Simulation summary

With DFT (PBEsol), we obtain for TiH (Cccm, orthorhombic) a net spin moment of 0.00 μB per atom.

With PBEsol+DMFT at 600 K, we obtain for MgTiSeCl3 (P3m1, trigonal) (double counting: following, kelvin: 600) a percentage of magnetic-ion-derived states at the poorer edge of the DMFT gap Eg, reported as 0 if Eg is zero or set by a wide band of 0.0 %.

Calculations on CuReO4 (I-42m, tetragonal) with r2SCAN meta-GGA yield a heat of formation of -1.38 eV atom⁻¹.

With r2SCAN meta-GGA, we obtain for In2Ti3TeO12 (P1) a net spin moment of 0.00 μB per atom.

Calculations on Ag2BaGeTe4 (I222) with r2SCAN+rVV10 yield a heat of formation of -0.59 eV atom⁻¹.

With HSE06 hybrid DFT, we obtain for CrTiO3 (R3c, rhombohedral) a calculated bandgap of 1.92 eV.

With r2SCAN meta-GGA, we obtain for LaInH (P4/mmm, tetragonal) a volume of 20.4 A^3/atom.

With DFT (PBE), we obtain for TbMg2 (P6/mmm, hexagonal) a heat of formation of -0.08 eV atom⁻¹.

With r2SCAN meta-GGA, we obtain for LuCoH3 (Cmcm) a largest atomic magnetic moment of 0.98 Bohr magnetons, a magnetization of 0.00 T and a ferromagnetic stabilization energy relative to the lowest competing magnetic order of -108 meV per magnetic atom.

Calculations on NaCo2O4 (Pmm2, orthorhombic) with r2SCAN+U yield a calculated bandgap of 1.36 eV.

With r2SCAN meta-GGA, we obtain for CsMgSb (P213, cubic) a crystal density of 3.86 g/cm3, a decomposition energy ΔEd (compound minus competing phases) of 158 meV per atom and a cohesive energy (E_coh) of 2.24 eV atom⁻¹.

With r2SCAN+D3, we obtain for orthorhombic NaOH a net spin moment of 0.00 μB per atom.

With HSE06 hybrid DFT, we obtain for Rb2Ge5S11 (P1, triclinic) a calculated smallest valence-to-conduction band separation at the same k-point of 2.95 eV.

Calculations on CoPtI6 (C2, monoclinic) with r2SCAN+U+rVV10 yield a crystal density of 6.18 g/cm3.

Calculations on K2CS3 (C2/c, monoclinic) with r2SCAN meta-GGA yield a volume of 26.9 A^3/atom.

With r2SCAN meta-GGA, we obtain for Ni3Sb (I4/mmm, tetragonal) (spin-restricted) a calculated bandgap of 0.00 eV.